InSb (No. 216) (under uniaxial tension along [111], all other stress components relaxed) was studied in DFT-r2SCAN, where its distance between the In-Sb neighbours that the load stretches most (at 12.5% tensile strain) equals 3.093 Å, its distance between the In-Sb neighbours that the load stretches most (at 15% tensile strain) equals 3.176 Å, its distance between the In-Sb neighbours that the load stretches most (at 17.5% tensile strain) equals 3.283 Å, its distance between the In-Sb neighbours that the load stretches most (at 18.8% tensile strain) equals 3.344 Å and its distance between the In-Sb neighbours that the load stretches most (at 20% tensile strain) equals 3.415 Å.